First-principles data

Q: What does DFT (PBEsol) give for Ta3Si4C5Ge2 in Cm, monoclinic?
A: The average distance from the Ta site to its first coordination shell is 2.337 Å.

Task: estimate the DFT (PBE) result for AgAu2In in F-43m, cubic.
Answer: D(E) averaged from about 0.2 eV below to about 0.2 eV above EF 0.266 states/eV per atom and mean Fermi velocity ⟨vF⟩ 13.39 10⁵ m/s